Simulation summary

Q: What does PBEsol give for the (001) surface of ZrNi4P2 (P42/mnm) (5.3 Å film)?
A: The work function is 4.54 eV.

Q: What does r²SCAN give for a neutral Zr vacancy in Hf6Zr2N (Fm-3m) (36-atom cell)?
A: The density of states within about 0.4 eV of the Fermi level is 0.979 states/eV per atom.